Calculated properties

[r2SCAN+rVV10] a shorted capacitor of wurtzite AlN (0001) between Ru(0001) electrodes, 8 cation planes thick, hcp Ru strained to fit the film, abrupt single-domain model, with 1/3 N removed for each outermost cation at its top interface, polarized away from the top interface, planes counted from the interface that the polarization points away from (remark: not checked against measurements): PDOS of cation plane 1 at the Fermi level = 0.016 per eV per cation, PDOS of cation plane 2 at the Fermi level = 0.00085 per eV per cation, PDOS of cation plane 3 at the Fermi level = 9.5e-05 per eV per cation, PDOS of cation plane 4 at the Fermi level = 1.5e-05 per eV per cation, PDOS of cation plane 5 at the Fermi level = 4e-05 per eV per cation, PDOS of cation plane 6 at the Fermi level = 0.00042 per eV per cation
[rev-vdW-DF2//r2SCAN+rVV10] amorphous SiO2 surface with an F coverage of 4.1 nm⁻², ligand transfer F* + AlCl3 → Cl* + AlFCl2, which hands Cl to a top Si atom (originally bonded to 3 O and 1 F), 1.45 nm² cell (remark: r2SCAN+rVV10 missed its lab check on barriers; a higher saddle may lie on the way; one patch of a glass that a learned potential made; the surface is metastable, as it has a lower form): activation barrier relative to the adsorbed state = 0.99 eV, energy of the transition state relative to the isolated reactants = 0.28 eV, reverse reaction barrier with the products still adsorbed = 0.78 eV, largest cumulative energy rise from any state to a later one on the reaction and desorption pathway = 0.99 eV
[r2SCAN ΔSCF] a-In-Ga-O (cation ratio In:Ga = 1:5), O atom (neighbours Ga at 1.88 Å (which has 5 O), Ga at 1.91 Å (4 O), Ga at 2.00 Å (4 O); 2.5 Å from the defect) at interstitial H (charge -1; as H on metal; nearest metals Ga at 1.6 Å, Ga at 2.3 Å, Ga at 2.4 Å, Ga at 2.8 Å and Ga at 3.0 Å) (remark: not checked against measurements; a learned potential made the glass; usually not the lowest form at this charge; without the cell's charged background, about 0.2 eV higher per unit of positive charge): EB(O 1s) − ⟨EB(O 1s, defect-free film)⟩ = -0.49 eV
[PBEsol (partly with r2SCAN force constants) + T-matrix] 3C-SiC (space group F-43m), Ru_Si, neutral (remark: not checked against measurements; from a small supercell, whose images affect the defect strongly): ν_res, lowest resonant scattering frequency of phonons, sharp or broad, from phase shifts = 4.1 THz
[GGA-PBEsol] added oxygen atom in amorphous VN, begun with parallel moments, mean over cells (remark: not checked against measurements; leaves out a cell with no converged saddle; a learned potential made the glass): zero-point correction to the activation energy of permeation (from triplet O2 gas) = 0.02 eV
[G0W0@ωB97X-D3(BJ)//ωB97X-D3(BJ)] gaseous CuEt, name: ethylcopper (remark: not checked against measurements): electron binding energy of occupied level 7, numbered downward from the highest with degenerate levels taken together = 14.7 eV, electron binding energy of occupied level 8, numbered downward from the highest with degenerate levels taken together = 19.5 eV, electron binding energy of occupied level 9, numbered downward from the highest with degenerate levels taken together = 23.3 eV
[r2SCAN+rVV10] a single Nb adatom on monolayer 1T-ZrS2: nearest-neighbor S distance at the lowest-energy site = 2.36 Å, perpendicular height over the clean surface's highest atom, in the most favorable site = 0.85 Å, Bader charge q in the most favorable site = 1.10 e, absolute value of the Hirshfeld-projected spin moment on the adatom, most stable site = 0.57 μ_B
[RPBE//r2SCAN+rVV10] β-Si3N4 (0001) slab with 6.0 surface NH2 and 6.0 surface NH per square nanometer, etch step (*N)2SiF2 + HF(g) + NH3(g) → (*N)SiF3 + *NH + NH3(g) (HF breaking the Si-N back bond, with NH3 as the proton's relay; once the site has reacted with 1 HF; the site also has a dative bond to *NH2), 1.50 nm² cell (remark: not checked against measurements; a better way to the gas may need less): energy to desorb the gaseous product = 0.06 eV
[r²SCAN] a-InGaZnO4 cooled at a rate of 3 × 10¹² K/s, O atom (neighbours Ga at 1.84 Å (which has 3 O), Ga at 1.85 Å (5 O), In at 2.24 Å (6 O); 3.25 Å from the defect) at an O vacancy holding one H (charge -1; as H on metal; the missing O was bonded to 2 Ga and 2 Zn; nearest metals Ga at 1.6 Å, Zn at 1.7 Å, Zn at 2.0 Å, Ga at 2.5 Å and Zn at 3.4 Å) (remark: such values missed their lab check; a learned potential made the glass; it may ionize in a larger cell; metals trap two of the electrons, and in HSE06 such forms are almost never as stable as charge +1): NQCC C_Q for ¹⁷O = 4.35 MHz, quadrupolar asymmetry = 0.65
[PBEsol ΔSCF on r2SCAN+rVV10 geometries] bare Rh(111), C atom (bonded to 3 H and N; one of 6 alike) of intact adsorbed Al(NMe2)3, coverage 1.01 per nm² (remark: its lab check passed, but had no case like this): C 1s core-level binding energy relative to EF (calibrated against one experimental peak) = 285.25 eV
[GGA-PBEsol] bare TiO2(101) (anatase), band of the Mo-O stretch of O bonded to Mo and Ti (one mode per cell) at the reacting site before the step MoO2Cl* → MoO2* + Cl* (earlier: MoO2Cl2 dissociates at its bond to Cl), 1.2 nm² cell: average length of the stretching bonds = 1.753 Å
[rev-vdW-DF2] reaction Ir(C2H4)2(Cp)* → Ir(C2H4)(Cp)* + C2H4* on Ir(111) precovered with 5.0 O per nm², 1.61 nm² cell (remark: this method missed its lab check on clean surfaces' barriers; any barrier to entering the layer is left out): transition-state level on the energy profile, with the gas-phase reactant as zero = 0.27 eV
[ωB97M-V/SMD//B3LYP-D4] the aqueous cleavage of the Si-O bond of Si(CH3)(OH)2-OSi(OH)3 (a cluster model of a low-k organosilicate) by F⁻ with NH4⁺, 3 further explicit waters, etchant at 1 mol/L, its parts already together, associative path (remark: this method missed its lab check): gas-phase electronic term ΔE‡_gas of the Gibbs energy of activation at 25 °C = -46.5 kJ/mol, implicit-solvent correction to the activation free energy at 25 °C = 24.6 kJ/mol, vibrational zero-point term in the activation Gibbs energy at T = 25 °C = 17.6 kJ/mol, thermal enthalpy contribution to the Gibbs free energy of activation at 25 °C = -5.7 kJ/mol, entropy term (-TΔS) of the free energy barrier at 25 °C = 68.3 kJ/mol
[PBEsol on rescaled r2SCAN geometries] NiSi (space group Pnma), C-H pair (C off-centre on a vacant Ni site and interstitial H), MnP type structure, 96-site supercell, 1.08 Å apart, sharing 3 host neighbours, C beside 3 Si and 1 Ni, H beside 6 Si (remark: not checked against measurements; may include binding to the vacancy beside C; the interaction reaches far, so further shells and periodic images may matter): binding energy Eb (positive values indicate an attractive interaction) = 0.869 eV
[r2SCAN+rVV10] (10-10) surface of hexagonal (P-3m1) La2O3, with water at a chemical potential of -1.5 eV from a free molecule's energy at 0 K, lowest termination found (remark: not checked against measurements): areal density of H2O = 4.2 H2O per nm²
[LAK with a full core hole on r2SCAN geometries] amorphous mixed oxide of indium, gallium and zinc in the atomic proportions 5:1:6, O atom (neighbours Zn at 1.96 Å (which has 4 O), Zn at 2.02 Å (4 O), Zn at 2.08 Å (3 O), In at 2.26 Å (6 O); 2.35 Å from the defect) at an O vacancy (charge 0; the missing O was bonded to 4 Zn; nearest metals Zn at 1.6 Å, Zn at 1.6 Å, Zn at 1.7 Å, Zn at 2.1 Å and Ga at 3.5 Å) (remark: such values missed their lab check; a learned potential made the glass): change in oxygen K-edge X-ray absorption onset energy from that of the same atom without the defect = -0.04 eV, centre-of-gravity shift of the O K-edge absorption spectrum with respect to the same atom in the defect-free cell = 0.02 eV
[r²SCAN] ZrSiO4 (space group I41/amd), P on Si's site next to a vacancy of Zr, charge -1, C1 symmetry, local vibrational mode: the 3rd highest of 3 found about its light atoms, in a phonon gap (remark: its lab check passed, but had no case like this): isotopic shift in harmonic frequency when the defect's ¹⁶O is replaced by ¹⁸O = -8.2 cm-1
[HISS] H at an interstitial site in a-In2O3 (remark: a learned potential made the glass; not checked against measurements; in r2SCAN it would probably ionise first at some sites; a larger cell would probably lower r2SCAN's barrier at some sites): σ(Ea,min) over sites for a single metal-to-metal H hop, q = -1 = 0.39 eV
[HSE06 on r2SCAN geometries] a-In-Zn-O (cation ratio In:Zn = 1:1), In atom (bonded to 6 O; 3.56 Å from the defect) at an O vacancy holding two H (charge +2; as one H on metal and a hydroxyl; the missing O was bonded to 2 In and 2 Zn; nearest metals Zn at 1.9 Å, In at 2.1 Å, Zn at 2.6 Å, In at 3.0 Å and In at 3.6 Å) (remark: such values missed their lab check, which had only other elements; a learned potential made the glass): indium-115 quadrupolar coupling C_Q = -290 MHz
[TASK on r2SCAN geometries] c-BN:C (F-43m) with C_N on 3.12% of N sites, 2.7×10²¹ cm⁻³, periodic array of neutral dopants, at the undoped r2SCAN lattice, site symmetry -43m, no spin-orbit coupling (remark: not checked against measurements; another form is close in energy, and other methods may prefer it): energy shift upon doping of the lowest component of the split valence band maximum = -1.020 eV, spectral weight of the lowest VBM-derived level = 15 %, valence band edge shift due to doping (second split component from the bottom) = 0.380 eV, spectral weight in the next-to-lowest level arising from valence band edge splitting = 84 %
[r²SCAN] rhombohedral LaAlO3, vanadium-for-Al substitution, net spin 2 μB at charge 0 and 3 μB at charge -1: mass-weighted structural difference ΔQ = (Σ mi ΔR_i²)^½ between charge states 0 and -1 = 1.95 amu^½ Å, largest atom displacement on changing charge state, 0/-1 = 0.08 Å
[r²SCAN] amorphous Ga-Zn oxide (Ga:Zn = 1:5), O atom (bonded to 3 Ga; 2.86 Å from the defect) at an O vacancy (charge 0; the missing O was bonded to 1 Ga and 3 Zn; nearest metals Ga at 1.6 Å, Zn at 1.7 Å, Zn at 2.6 Å, Zn at 2.8 Å and Ga at 3.2 Å) (remark: not checked against measurements; a learned potential made the glass; with the core hole its sign may differ): initial-state O 1s core-level binding energy shift relative to the O average in the defect-free film = 0.02 eV, defect-induced initial-state shift in the O 1s binding energy of the same atom = -0.23 eV
[DD-PBE0 on HSE06 geometries] GaN, nearest-neighbor Mn_Ga–B_Ga pair, charge +1, spin 3/2, about C1 symmetry, nucleus: Ga with 4 N at 1.93 to 2.00 Å, 3.11 Å from the atom with the most spin (remark: the isotropic part lacks core polarization): isotropic hyperfine parameter a(⁶⁹Ga) = 19.5 MHz, ⁶⁹Ga anisotropic hyperfine parameter b (A∥ = a + 2b) = 1.46 MHz
[rev-vdW-DF2] the reaction Sc(N(CH3)2)3* → Sc(N(CH3)2)2* + N(CH3)2* on Al/Sc-terminated Al3Sc(111) precovered with 6.9 CH3 per nm², 2.03 nm² cell (remark: getting through the layer probably has a higher barrier): Sc-N bond length in the transition state (breaking bond) = 3.08 Å, absolute value of the transition-state imaginary frequency, frozen slab = 63 cm-1, Q_ads^TS (Bader, net) = -0.28 e, ZPE(TS) − ZPE(reactant state) = 0.04 eV
[rev-vdW-DF2] dissociation of adsorbed MoOF4 into adsorbed MoOF3 and F on C2H5-precovered Mo(110) (3.6 C2H5 per nm²), 1.12 nm² cell (remark: the barrier may be too high, as the path starts above the reactants' lowest state): Mo-F bond length in the transition state (breaking bond) = 2.42 Å, absolute value of the transition-state imaginary frequency, frozen slab = 149 cm-1, Q_ads^TS (Bader, net) = -2.19 e, ZPE(TS) − ZPE(reactant state) = -0.03 eV
[GGA-PBEsol] bare Ru(0001) surface, band of the rock of CH3 bonded to N (mixed with the antisymmetric N-C stretch of CH3 bonded to N; the 2nd highest in wavenumber of 4 such; 10 modes per cell) at the reacting site after the step Hf(NMe2)4 → Hf(NMe2)3* + NMe2*, 1.0 nm² cell (remark: not checked against measurements; the product may have lower forms): IR intensity per cell from the dynamic dipole normal to the surface = 3.2 km/mol
[binary-encounter-Bethe (BEB) theory on G0W0 levels//ωB97X-D3(BJ)] gaseous MoClBr2, name: dibromochloromolybdenum (remark: not checked against measurements): peak electron-impact total ionization cross section (TICS) = 17.0 Å², peak position of the electron-impact ionization cross section = 64 eV
[PBEsol ΔSCF on r2SCAN+rVV10 geometries] fluorinated monoclinic HfO2(-111), with 18.3 F per nm², N atom (bonded to 2 C and Hf, and to Hf of the surface) of intact adsorbed HfCp(NMe2)3, coverage 0.76 per nm² (remark: its lab check passed, but had no case like this; the surface is metastable, as it has a lower form; a bond of the surface opens): N 1s core-level binding energy (CLBE, from the surface's pre-adsorption vacuum level, aligned to one measured peak) = 405.82 eV
[CCSD(T)//ωB97X-D3(BJ)] gas-phase dissociative ionization e⁻ + MgCl(OtBu) → Mg(OtBu) + Cl⁺ + 2 e⁻ (remark: not checked against measurements): thermochemical onset at 0 K = 17.69 eV
[r2SCAN on r2SCAN+rVV10 geometries] chlorinated α-Al2O3(0001) slab with a terminal Cl density of 5.1 nm⁻² and a bridging OH density of 5.1 nm⁻², N atom (in C9H24HfN3; bonded to 2 C and Hf, and to Al of the surface; one of 2 alike) of the adsorbed product of the step O-H* + Hf(NEtMe)4 → O-Hf(NEtMe)3* + HNEtMe, coverage 0.73 per nm² (remark: the product may have lower forms): net Bader charge of the nitrogen atom in the ground state = -1.45 e, atoms-in-molecules (AIM) charge on N with the core vacancy present and its charge counted = -1.29 e, adsorbate Bader electron gain in the core-hole state (overstates charge transfer) = 0.21, range of initial-state N 1s core-level shifts among like atoms (max − min) = 0.17 eV
[ωB97M-V/SMD//B3LYP-D4] the second transition state in the aqueous cleavage of the Ge-Si bond of GeH3-SiH3 (a cluster model of SiGe) by NH2O⁻, 3 further explicit waters, etchant at 1 mol/L, direct path with no adduct; at this point: H transfer: intrinsic atomic orbital (IAO) charge on the Ge center = 0.81 e, IAO partial charge of the leaving silicon atom = 0.06 e
[harmonic transition-state theory on RPBE//rev-vdW-DF2] surface reaction Pt(CH2CHCH2)(ads) + O(ads) → Pt(ads) + CH2CH(CH2)O(ads) on Pt(111) (remark: the saddle has no imaginary mode on a rigid slab; the saddle is only one stage's, and another may be higher; the barrier may be too low, as DFT didn't follow the whole path; DFT didn't follow the whole path): log10 of the forward reaction rate per site in s⁻¹ at unit coverages and 200 °C = -14.8, log10 of the forward reaction rate per site in s⁻¹ at unit coverages and 300 °C = -10.1, log10 of the forward reaction rate per site in s⁻¹ at unit coverages and 400 °C = -6.9, log10 of the reverse reaction rate per site in s⁻¹ at unit coverages and 300 °C = -3.1